We ran r2SCAN+rVV10 + harmonic transition-state theory on rescaled r2SCAN geometries and vibrations on Br hopping between interstitial positions in AuAl2 in Fm-3m, #225 (P_Br2 = 1 bar, hypothetical dilute solution with compound formation suppressed) (remark: not checked against measurements; the lowest interstitial has a host atom off its site, which may take a high barrier to reach; in the undisturbed crystal it would dissolve less, bind to vacancies much more strongly and perhaps move faster; the barrier differs much at the rougher settings that chose the path; reaching this path from the most stable site may cost more) and found that its log10 permeability in atoms/(m·s) at 100 °C is -30.9, its log10 permeability in atoms/(m·s) at 400 °C is -9.2 and its log10 permeability in atoms/(m·s) at 800 °C is 0.9.
We ran r2SCAN on a Ga atom (bonded to 4 O; 2.90 Å from the defect) at interstitial H (charge +1; as a hydroxyl; nearest metals Ga at 2.4 Å, Ga at 2.5 Å, Ga at 2.9 Å, Ga at 2.9 Å and In at 3.4 Å) in amorphous 2:3:1 indium-gallium-zinc oxide (remark: not checked against measurements; a learned potential made the glass; without the cell's charged background, about 0.2 eV higher per unit of positive charge; with the core hole its sign may differ) and found that its initial-state contribution to the Ga 1s binding energy shift from the average over Ga atoms in the defect-free film is 0.34 eV and its ΔEB(Ga 1s, initial state) with respect to the same site in the defect-free cell is 0.16 eV.
We ran LC-ωPBE-D3(BJ)/SMD//B3LYP-D4 on HF-induced splitting of ScF2(H2O)-NHSc(OH)2(H2O) (ScN model cluster) at its Sc–N bond with H3O⁺ as co-reactant under aqueous conditions (route starting with metal binding of the new group, in 1 M pre-associated etchant with 3 extra explicit solvent waters) (remark: this method missed its lab check; includes the metal's uptake of water; the metal may hold too few waters; forms with a further bridge, which can be much lower, were left out) and found that its complexation free energy at 25 °C (reactant complex minus separated reactants) is -156.3 kJ mol⁻¹, its G(TS1) − G(separated reactants) for Sc–F formation at 25 °C is -126.8 kJ mol⁻¹, its ΔG(INT) relative to isolated reactants (bond unbroken, new metal-bound group other than H₂O, T = 25 °C) is -179.5 kJ mol⁻¹, its Gibbs free energy of TS2 (Sc–N bond cleavage with H transfer) relative to the separated reactants at 25 °C is -125.2 kJ mol⁻¹ and its ΔG of the product complex vs. separated reactants (25 °C) is -254.6 kJ mol⁻¹.
We ran r2SCAN on CoAl in Pm-3m, #221 (under (123)[-1-11] shear, all other stress components relaxed) and found that its shear-induced dilatation at 1.4% shear strain is 0.0 %, its shear-induced dilatation at 3.5% shear strain is 0.1 %, its shear-induced dilatation at 7% shear strain is 0.3 %, its shear-induced dilatation at 10.5% shear strain is 0.6 %, its shear-induced dilatation at 14% shear strain is 1.0 % and its shear-induced dilatation at 17.5% shear strain is 1.4 %.
When wurtzite AlN co-doped with Mg (8.33% of cation sites) and Ti (8.33% of cation sites) (ε = -1% (biaxial), (0001) film, Al40Mg4Ti4N48 SQS supercell, collective wurtzite-to-wurtzite inversion via the layered-hexagonal geometry) is calculated with LDA (remark: not checked against measurements), the polarization switching barrier is 361.5 meV per formula unit, the energy of the switched state referenced to the as-built state, dopants staying on the same sites is 5.6 meV per formula unit and the Ps = ΔP/2 along the c axis is 135.2 μC cm⁻².
We ran HSE06 on r2SCAN geometries on a Zn atom (bonded to 4 O at 1.93 to 2.07 Å) in amorphous In-Ga-Zn oxide (In:Ga:Zn = 1:3:6) (defect-free, quenched sample 6) (remark: such values missed their lab check; a learned potential made the glass; the sign means little, as η is near 1) and found that its ⁶⁷Zn C_Q is 18.7 MHz.
We ran PBEsol on r2SCAN+rVV10 geometries on a free-standing (001) film of 6 cation layers cut from monoclinic (P21/c) Hf0.5Zr0.5O2 (Hf and Zr in alternate planes, 2×1 cell, bare, doped with 1 Ti for Hf per 53 Å² cell, dopants in the middle layers) (remark: not checked against measurements; its sign can depend on which middle layer the dopants took) and found that its ΔE_vac(doped) − ΔE_vac(undoped), both taken as the originally higher-E_vac face minus the originally lower one is 0.05 eV.
When BAs (F-43m) with Si on 1.56% of the B sites (5.7×10²⁰ cm⁻³) (periodic array of neutral dopants, at the undoped r2SCAN lattice, no spin-orbit coupling) is calculated with HSE06 on r2SCAN geometries (remark: not checked against measurements), the shift of the valence band maximum on doping, referenced to the host atomic cores is -0.025 eV, the VBM spectral weight is 100 %, the percentage contribution of silicon to the valence band maximum (VBM) is 0.5 %, the EC(doped) − EC(undoped) with the host cores aligned is -0.086 eV, the spectral weight retained by the conduction band edge is 98 % and the Si contribution to the conduction band minimum is 2.7 %.
We ran rev-vdW-DF2 on an ordered monolayer of the carboxylic acid C8H8O2 (R-COOH → RCOO* + ½ H2, R = benzyl) on pristine Cu(111) (packing density 3.64 molecules/nm², 1 per supercell) (remark: not checked against measurements) and found that its energy change per molecule on reaction of the gas with the uncoated surface (negative if energy is released) is -0.97 eV, its monolayer formation energy per unit area from the uncoated surface and the gas (negative if favourable) is -3.5 eV/nm² and its surface work function prior to functionalisation is 5.07 eV.
We ran PBE0-D3(BJ)/SMD//B3LYP-D4 on the oxidation of the Si–C bond in Si(OH)2F-CH3 (a cluster model of a low-k organosilicate dielectric) by aqueous H2SO5 (cluster + 3 explicit waters, 1 mol dm⁻³ etchant as a preassociated complex, competing non-lowest path, multistep oxidation) (remark: this method missed its lab check) and found that its ΔG‡ at 25 °C (maximum rise in G from the reactants or any prior minimum) is 124.6 kJ mol⁻¹.
We ran harmonic transition-state theory on optB88-vdW//rev-vdW-DF2 on the reaction O3* → O2* + O* on Ir(211) precovered with 9.1 O per nm² (1.09 nm² cell) (remark: the same calculation in rev-vdW-DF2 missed its lab check on clean surfaces' barriers; the layer rearranges into a higher form than its reference, and a lower one may exist; an adsorbed state may be short-lived; it may split as it lands; the layer has a lower arrangement that the search missed; the search may have missed a lower arrangement of the layer; no saddle, as the path falls straight to the products) and found that its log10 of the forward rate constant in s⁻¹ at 200 °C is 10.2, its log10 of the forward rate constant in s⁻¹ at 300 °C is 10.6 and its log10 of the forward rate constant in s⁻¹ at 400 °C is 10.8.
We ran RPBE//rev-vdW-DF2 on the reaction Cu(Me-amd)* → Cu* + Me-amd* on Al-terminated θ-CuAl2(001) precovered with 15.7 Al per nm² (1.46 nm² cell, Me-amd: N,N'-dimethylacetamidinate) (remark: the clean surface was searched harder than the layer; the clean surface's value is doubtful) and found that its ETS(covered) − ETS(clean), both relative to the gas phase is -0.16 eV.